Q: What does r2SCAN give for interstitial Ni in OH-containing a-SiO2 at one OH group per six Si (charge +2 e, most stable site in each amorphous cell, cell-averaged) (remark: the glass is a bond-switching model)?
A: The Bader effective charge of Ni, positive for electron loss is 1.41 e and the net spin moment is 2 μB.

Q: What does r2SCAN give for Ni interstitial in amorphous SiBCN with an H content of 8% (charge -1 e, most stable site in each amorphous cell, cell-averaged) (remark: the glass is a bond-switching model; the guest binds to a flaw of the glass in some cells)?
A: The Bader effective charge of Ni, positive for electron loss is 0.14 e and the net spin moment is 1 μB.

Task: estimate the r²SCAN on r²SCAN+rVV10 geometries result for a surface Ni atom (bonded to 5 Si, and to B of the adsorbate; 0.1 Å below the adsorbate-free surface's top heavy atom) beside intact adsorbed BH3 on clean (010)-oriented NiSi surface (Pnma convention, b shorter than a and c) (coverage = 0.89/nm2) (remark: the thin slab distorts; the surface is metastable, as it has a lower form).
Answer: Bader effective charge of nickel in the ground state -0.23 e and Bader charge of Ni with the core hole (hole charge included) 0.09 e

Q: What does r2SCAN give for Ni diffusion via vacancies in Os (space group P63/mmc, No. 194) (Os-site substitutional–vacancy pair, vacancy also on the Os site)?
A: The Bader charge on Ni at the saddle point is 0.09 e, the Ni magnetic moment at the saddle point is 0 μB, the saddle-point relaxation volume is -4.4 Å3 and the shortest Ni-Os interatomic distance at the saddle point is 2.42 Å.